| Crystal | System | Method | Remark | Reduction of the lattice thermal conductivity at 300 K [%] | Added thermal resistivity at 300 K [m K/kW] |
|---|---|---|---|---|---|
| 4H-SiC | Sc-on-Si substitution, polytype 4H, cubic (k) Si site, charge state -1, N_def = 1E20 cm^-3, direction-averaged, carrier scattering of phonons omitted | HSE06 (partly with r²SCAN force constants) + T-matrix and Boltzmann transport | the same calculation in r2SCAN missed its lab check on dopants that give free carriers; the defect's scattering is probably a little low; from a small supercell, whose images affect the defect strongly | 53 | 2.4 |